Computed values

(010)-oriented monoclinic HfO$_2$ between two (001)-oriented TiN electrodes with O added at an areal density of 7.5 nm⁻², mean line of the regular Hf atoms 3 to 5.5 Å from the metal in the monoclinic HfO2(010) in a stack / LAK ΔSCF on r2SCAN geometries (remark: one small model of the interface; the oxide's binding energies are probably too high) / Hf 4f binding-energy shift from gaseous HfF$_4$ (Fermi-level reference for the solid, vacuum-level reference for the gas): -8.55 eV